Calculated properties

DFT (PBEsol) gives a neutral In vacancy defect (site 2 of 3) in tetragonal PdIn6 in P4/mmm, no. 123 (28-site supercell) a density of states within about 0.4 eV of the Fermi energy of 0.468 states/eV per atom.
N12 gives Au-site Ag (14-fold site) in monoclinic BaAu8Cu4 in C2/m, no. 12 (1 in every 16 substituted) a density of states within about 0.4 eV of the Fermi energy of 0.252 states/eV per atom.
DFT (PBEsol) predicts that a neutral O vacancy (next to 3 Rh and 1 Zn) in MgRh3Zn2O8 in R-3m (28-atom cell) has a density of states within about 0.4 eV of the Fermi energy of 0.453 states/eV per atom.
DFT (PBEsol) predicts that neutral Mg on the Ni site in rhombohedral Mg2Ni3Si in R-3m, no. 166 (24-site supercell) has a density of states within about 0.4 eV of the Fermi energy of 0.427 states/eV per atom.
MVS gives neutral Rh on the La site in orthorhombic La2Rh3Co2B4 in Fmmm, no. 69 (33-site supercell) a density of states within about 0.4 eV of the Fermi energy of 0.354 states/eV per atom.
DFT-LDA predicts that U3Fe2PtGa3 in P3 has a density of states within about 0.4 eV of the Fermi energy of 1.679 states/eV per atom, a spin polarization near the Fermi level of 20.77 % and a highest spin moment of any atom of 0.646 μ_B.
HSE06 hybrid DFT predicts that Nb-site Zr in tetragonal NbRu2Ni in P4/mmm, no. 123 (1 in every 8 substituted) has a density of states within about 0.4 eV of the Fermi energy of 0.587 states/eV per atom.
MS-B86bl gives a neutral Pd vacancy (site 2 of 3) in Sr2Pd4GeBi3 in P-4m2 (30-atom cell) a density of states within about 0.4 eV of the Fermi energy of 0.518 states/eV per atom.
HSE06 hybrid DFT gives neutral Nb on the Zr site (next to 6 N) in rhombohedral Zr4NbCN4 in R-3m, no. 166 (30-site supercell) a density of states within about 0.4 eV of the Fermi energy of 0.223 states/eV per atom.
r2SCAN+SOC gives neutral Au on the In site (site 1 of 2) in tetragonal Zr4AuIn3 in P4/mmm, no. 123 (32-site supercell) a density of states within about 0.4 eV of the Fermi energy of 0.676 states/eV per atom.
r2SCAN+rVV10 predicts that tetragonal Ru2PtGa3 in P4/mmm, no. 123 has a density of states within about 0.4 eV of the Fermi energy of 0.439 states/eV per atom.
r2SCAN meta-GGA gives MgLa4Zn3 in Pmmm a density of states within about 0.4 eV of the Fermi energy of 0.946 states/eV per atom.
DFT (PBEsol) predicts that Ni-site Pt in rhombohedral Sc4IrNiCu2 in R-3m, no. 166 (1 in every 4 substituted) has a density of states within about 0.4 eV of the Fermi energy of 0.667 states/eV per atom.
HSE06 hybrid DFT predicts that Sn-site vanadium in trigonal NbSnS2Se2 in P-3m1, no. 164 (1 in every 4 substituted) has a density of states within about 0.4 eV of the Fermi energy of 0.222 states/eV per atom and a highest spin moment of any atom of 1.799 μ_B.
r2SCAN+SOC gives neutral Sn on the Mg site in tetragonal Mg2YSnN in P4/mmm, no. 123 (30-site supercell) a density of states within about 0.4 eV of the Fermi energy of 0.116 states/eV per atom.
AM05 gives hexagonal Ta6FeAl2 in P-62m, no. 189 a density of states within about 0.4 eV of the Fermi energy of 0.660 states/eV per atom.
HISS predicts that the (100) surface of tetragonal Hf2Ni2Sn in P4_2/mnm, no. 136 (3.5-Å-thick slab) has a density of states within about 0.4 eV of the Fermi energy of 0.716 states/eV per atom.
r2SCAN meta-GGA predicts that Ti8Ir2Ga in C2/m has a density of states within about 0.4 eV of the Fermi energy of 0.986 states/eV per atom.
r2SCAN meta-GGA gives neutral Ru on the Ti site (site 3 of 4) in monoclinic Ti4TaRu3Cu2 in Cm, no. 8 (30-site supercell) a density of states within about 0.4 eV of the Fermi energy of 0.645 states/eV per atom.
r2SCAN meta-GGA predicts that triclinic Mg5Pt2 in P-1, no. 2 has a density of states within about 0.4 eV of the Fermi energy of 0.350 states/eV per atom.
optB86b-vdW gives monoclinic Pt5Ag3 in C2/m, no. 12 a density of states within about 0.4 eV of the Fermi energy of 0.941 states/eV per atom.
r2SCAN meta-GGA predicts that neutral Si on the Ga site in tetragonal Ta5GaSi2 in I4/mcm, no. 140 (32-site supercell) has a density of states within about 0.4 eV of the Fermi energy of 0.272 states/eV per atom.
mBEEF gives a neutral interstitial B atom in hexagonal LaTiGe3 in P6_3/mmc, no. 194 (30-site supercell) a density of states within about 0.4 eV of the Fermi energy of 0.387 states/eV per atom.
r2SCAN+SOC predicts that hexagonal Y5Ge3O in P6_3/mcm, no. 193 has a density of states within about 0.4 eV of the Fermi energy of 0.381 states/eV per atom.
DFT (PBEsol) gives neutral Zn on the Sn site in hexagonal PtCuZn3Sn2 in P6_3/mmc, no. 194 (42-site supercell) a density of states within about 0.4 eV of the Fermi energy of 0.261 states/eV per atom.
DFT (PBEsol) predicts that a neutral S vacancy defect (next to 4 Ni) in rhombohedral Ni6AgS8 in R-3, no. 148 (30-site supercell) has a density of states within about 0.4 eV of the Fermi energy of 0.561 states/eV per atom.
r2SCAN+D3(BJ) predicts that S-site P (site 1 of 4) in monoclinic ordered Hf0.5Zr0.5NbS4 in C2/m, no. 12 (1 in every 16 substituted) has a density of states within about 0.4 eV of the Fermi energy of 0.341 states/eV per atom.
rMS-RPBEl predicts that C-site P (site 4 of 6) in orthorhombic Ta4NbV3C8 in Pmm2, no. 25 (1 in every 16 substituted) has a density of states within about 0.4 eV of the Fermi energy of 0.397 states/eV per atom.
WC predicts that tetragonal Sr2Cu3Ga4Ge in P-4m2, no. 115 has a density of states within about 0.4 eV of the Fermi energy of 0.406 states/eV per atom.
r2SCAN meta-GGA gives Zn-site Ga in tetragonal Nb6WZn in I4/mmm, no. 139 (1 in every 4 substituted) a density of states within about 0.4 eV of the Fermi energy of 0.949 states/eV per atom.
DFT-LDA predicts that a neutral interstitial O atom in tetragonal CaY2In9 in P4/mmm, no. 123 (24-site supercell) has a density of states within about 0.4 eV of the Fermi energy of 0.432 states/eV per atom.
r2SCAN meta-GGA gives tetragonal PtAlO4 in I4_1md, no. 109 (remark: doubtful: the average over energy may be far from the value at the Fermi level itself, and can even change the other way) a density of states within about 0.4 eV of the Fermi energy of 0.443 states/eV per atom.